Simulation summary

[r2SCAN] MgBi₂La₄O₄ (Cmce, no. 64): magnetic moment per atom = 0.00 Bohr magnetons per atom
[r2SCAN, averaged at 300 K, over all directions] Ca₂BaO₃ (P3̄m1, no. 164): average effective mass of holes = 1.61 m₀
[r2SCAN+rVV10] (001) Sn₂HfMg₂Se₈ surface (P2₁2₁2₁, no. 19): ionization potential = 6.09 eV
[r2SCAN+U] Fe₂MgLa₄O₁₂ (R3̄, no. 148): magnetic moment per atom = 0.00 Bohr magnetons per atom
[r2SCAN+rVV10] ScCsSe₂ (P6₃/mmc, no. 194): atomic volume = 28.7 Å³/atom
[r2SCAN] (010) NaSiNS surface (Pca2₁, no. 29): specific surface energy = 0.17 J/m^2
[r2SCAN] USr₄ON₄ (I4/m, no. 87): bulk elastic modulus = 88 GPa
[r2SCAN] NbTiGdO₆ (Pnc2, no. 30): bulk elastic modulus = 163 GPa
[r2SCAN+rVV10] Th₂TeSe (R3̄m, no. 166): calculated density = 9.73 g/cc, cohesion energy = 5.94 eV atom⁻¹, density of states at the Fermi energy = 0.75 per eV per atom
[r2SCAN+rVV10] PtCs₂O₂ (I4/mmm, no. 139): modulus of rigidity = 10 GPa, elastic modulus = 28 GPa
[MS2] CrPrN₃ (C2/c, no. 15): E_f = -0.78 eV atom⁻¹
[r2SCAN] Mg2WMoN4 (Pm): bulk elastic modulus = 241 GPa
[r2SCAN+rVV10] SnTe (Ama2, no. 40): modulus of rigidity = 15 GPa, elastic modulus = 37 GPa [measured: SnTe (Fm-3m): shear modulus 19.7 GPa (ultrasonic pulse echo), Young's modulus 51.2 GPa (ultrasonic pulse echo)]
[r2SCAN] Ga₆ZnOs₄Si (P2, no. 3): magnetic moment per atom = 0.00 Bohr magnetons per atom
[r2SCAN] (110) AlAuLi₂ surface (F4̄3m, no. 216): specific surface energy = 0.96 J/m^2
[HSE06] TaMgLaCaO₆ (Pc, no. 7): calculated band gap = 5.94 eV